Simulation summary

compound & symmetry & case & theory & remark & result \\
\hline
InGaNAs & R3m, no. 160 & - & SevenNet-0 (machine-learned potential) & - & bulk modulus B 70 GPa \\
MoSnS$_4$ & Cmmm, no. 65 & - & SevenNet-0 (machine-learned potential) & doubtful: it relaxed to a cell whose proportions differ from the given one's by over 8% & atomic volume 22.3 A^3/atom \\
In2GeSiO7 & Cm & - & DFT (PBEsol) & - & lattice parameter a 6.519 Å; b 8.803 Å; c-axis lattice parameter 4.870 Å; mass density 5.364 g cm⁻³; mean nearest-neighbor separation 1.773 Å; conventional unit-cell parameter β 101.5 deg \\
TlCuNiO$_2$ & Pnma, no. 62 & - & PBE+U & - & atomic volume 16.1 A^3/atom \\
BaSrSb$_4$O$_{12}$ & P2/m, no. 10 & - & PBE+D3 & - & calculated energy gap 2.40 eV \\
SnGeS$_2$ & Cm, no. 8 & - & r2SCAN+rVV10 & - & calculated min. direct gap 0.270 eV \\
ScYAl$_2$N$_4$ & P2/m, no. 10 & -3% (010) biaxial strain & DFT (PBEsol) & - & calculated energy gap 0.38 eV \\
ScCo6InN2 & P4/mmm & -1% biaxial strain in the (001) plane & DFT (PBEsol) & - & net magnetic moment μ 0.51 μB per atom \\